Crystal, Symmetry, System, Theory, Remark, Work function [eV]
monoclinic CrPt3Se8 (chromium platinum selenide), "P2/m, No. 10", "2D form, 2-layer slab", rev-vdW-DF2, -, 5.5
Ti, -, "(0001) film, about 12 Å thick, with In for the outermost Ti", DFT-PBEsol, -, 4.2
L10 CoPt, P4/mmm, "(110) surface, 9.4 Å film", DFT-PBEsol, -, 5.2
TaS2 (tantalum disulfide), -, "selenium on the sulfur site in a sheet, 1/24 substitution", DFT-PBEsol, -, 5.2
hexagonal MoPI, "P6_3mc, No. 186", "2D form, 1 monolayer", rev-vdW-DF2, doubtful, 3.6
lautite (CuAsS), Pnma, "(001) surface, 8.1 Å film", rSCAN, -, 5.1
orthorhombic ordered Mg0.25Cd0.75O(010) slab, "Amm2, No. 38", t_film = 4.3 Å, DFT-PBEsol, -, 5.4
La2C2IBr, -, "neutral lanthanum vacancy defect (5-fold site) in a sheet, 24-atom simulation cell", DFT-PBEsol, doubtful, 4.5